First-principles data

When SrPdPb (space group Pnma) is calculated with r2SCAN, the root-mean-square Fermi velocity is 4.84 10⁵ m/s, the plasma frequency along a is 2.75 eV, the plasma frequency along b is 3.34 eV and the plasma frequency along c is 3.42 eV.
We ran r2SCAN+rVV10 on SrCd<sub>2</sub>ZnSe<sub>4</sub> (space group I-4, no. 82) and found that its volume is 29 Å³ per atom.
When CoPd<sub>2</sub>(013) (space group Immm, no. 71) is calculated with r2SCAN, the surface energy is 1.5 J/m².
We ran r2SCAN on Zn3O(SO4)2 (space group P21/m) and found that its net moment is 0.0 μB per atom.
We ran r2SCAN on the (110) surface plane of Ba<sub>2</sub>ZnWO<sub>6</sub> (barium zinc tungstate) (space group Fm-3m, no. 225) and found that its ionization potential is 5.8 eV.
When Bi<sub>2</sub>TeS<sub>2</sub> (space group R3m, no. 160) is calculated with Boltzmann equation in r2SCAN+rVV10, the share of the lattice thermal conductivity that is tunnelling between modes in r2SCAN with dispersion forces at 300 K is 10.13 %, the ratio of the best direction's lattice thermal conductivity to the worst's at 300 K by the Boltzmann equation in r2SCAN is 2.56, the lattice thermal conductivity in its worst direction at 300 K by the Boltzmann equation in r2SCAN is 0.83 W/(m K), the mean width of the phonons, as a share of their frequency, in r2SCAN with dispersion forces at 300 K is 4.6 % and the mean lattice thermal conductivity at 300 K by the Boltzmann equation in r2SCAN is 1.69 W/(m K).
When CdIn<sub>4</sub>As<sub>4</sub>Se (space group R3m, no. 160) is calculated with r2SCAN+rVV10, the shear modulus is 25 GPa and the Young's modulus is 67 GPa.
We ran r2SCAN on delafossite AgScO<sub>2</sub> and found that its lattice thermal conductivity in r2SCAN at 300 K in the best direction is 29.29 W/(m K).
When YCoSn (space group Pnma) is calculated with r2SCAN, the bulk modulus is 78 GPa.
We ran HSE06 on MgSnP2 (space group I-42d) and found that its energy of formation is -0.4 eV per atom.
We ran r2SCAN+U on Ni<sub>2</sub>IO<sub>6</sub> (space group Pnnm, no. 58) and found that its net moment is 0.3 μB per atom.
We ran r2SCAN+U on Sr2FeSbO6 (space group P21/c) and found that its volume is 12 Å³ per atom.
We ran r2SCAN+D4 on Ti<sub>3</sub>Se<sub>2</sub>S<sub>4</sub> (space group C2/m, no. 12) and found that its width of the hyperbolic range of photon energy is 0.00 eV, its chroma C* is 21, its lightness L* is 70, its redness a* is 3, its yellowness b* is 21 and its share of sunlight that a flat surface absorbs is 59 %.
When Hf2MoAl3 (space group R-3m) is calculated with r2SCAN, the resistivity at 300 K is 35 μΩ cm.
When TaWB (space group P4/mbm, no. 127) is calculated with r2SCAN, the shear modulus is 188 GPa and the Young's modulus is 464 GPa.
We ran r2SCAN on hexagonal InGaO<sub>3</sub>(10-10) and found that its ionization potential is 6.2 eV.
We ran r2SCAN with independent particles and HSE06's gap on KScW<sub>2</sub>O<sub>8</sub> (potassium scandium tungstate) (space group C2/m, no. 12) and found that its Abbe number is 27.9, its spread of the onset of absorption between polarisations is 0.15 eV, its electronic permittivity by independent particles is 4.49, its limiting solar efficiency of a film 500 nm thick is 0.0 % and its absorption coefficient at 589 nm is 0.00 per μm.
We ran r2SCAN on Ca2BiO2(AsO4) (space group Cmc21) and found that its theoretical Kane energy of the transition across the least direct gap is 0.02 eV.
We ran r2SCAN on Mn<sub>7</sub>Fe(100) (space group Im-3m, no. 229) and found that its surface energy is 1.7 J/m².
When MoGeAs(001) (space group C2/m, no. 12) is calculated with r2SCAN, the surface energy is 1.4 J/m².
When ilmenite-type MnSnO3 (space group R-3) is calculated with HSE06, on the structure from r2SCAN, the electronic permittivity in HSE06 is 4.00.
When MgAg<sub>3</sub>Sn(001) (space group P2<sub>1</sub>/m, no. 11) is calculated with r2SCAN, the surface energy is 0.8 J/m².
We ran r2SCAN, from the optical spectrum on La2Cu2In (space group P4/mbm) and found that its plasma energy of the free electrons is 3.37 eV.
When LiV<sub>2</sub>N<sub>3</sub> (space group Cmcm, no. 63) is calculated with r2SCAN, the density is 4.12 g/cm³, the energy above competing phases is 9 meV/atom, the cohesive energy is 5.35 eV/atom and the states at Fermi level is 0.39 per eV per atom.